DFT results

GaB2P2Sb [P3m1, No. 156] | r²SCAN | lattice constant a: 3.599 Å | lattice constant c: 8.906 Å | density: 4.572 g/cm³ | mean distance to the nearest neighbour: 2.122 Å
LuMoO4Cl [P-1, No. 2] | r²SCAN | formation energy: -2.70 eV/atom
Sn2PbSi [P3m1, No. 156], in the unit cell of Sn2GeSi | GGA-PBEsol | density of states within about 0.2 eV of the Fermi level: 0.172 states/eV per atom
ZrV2B6 [P6/mmm], on the lattice of NbV2B6 | rMGGAC (remark: doubtful: the run may have ended in a false, metastable or unconverged electronic or spin state) | density of states within about 0.2 eV of the Fermi level: 0.359 states/eV per atom
InGaN2 [P3m1, No. 156], at a pressure of 6 GPa | r²SCAN (remark: without LO-TO splitting) | highest zone-center phonon: 694 cm-1
monocalcium aluminate [P21/m, No. 11], -1.2% [100] uniaxial strain | r²SCAN | longest distance from O to its first shell of neighbours: 1.978 Å | mean transverse strain: 0.206 %
AuBiS2 [R-3m], -0.75% biaxial strain in the (0001) plane | PET-OMat-S (machine-learned potential) (remark: without LO-TO splitting) | highest zone-center phonon: 375 cm-1
Zr2CoAl8 [P4/mmm, No. 123] | DFT-LDA | density of states within about 0.4 eV of the Fermi level: 0.365 states/eV per atom
TlSe-type thallium indium ditelluride, at a pressure of 4.5 GPa | r²SCAN | computed smallest direct gap: 0.631 eV
Ti4HfC4 [I4/m, No. 87] | r²SCAN | lowest optical phonon at the zone centre (negative if imaginary): 148.3 cm⁻¹
V10InGa [C2/m, No. 12] | PET-OMAD-S (machine-learned potential) (remark: without LO-TO splitting) | highest zone-center phonon: 321 cm-1
Ru2CoPtNi2Al6 [I4mm] | SOGGA11 | density of states within about 0.4 eV of the Fermi level: 0.402 states/eV per atom | spin polarisation near the Fermi level: -0.57 % | largest spin moment on one atom: 0.446 μB | energy of mixing from RuPtNiAl3 and RuCoNiAl3 in the P4mm structure: -8.496 meV/atom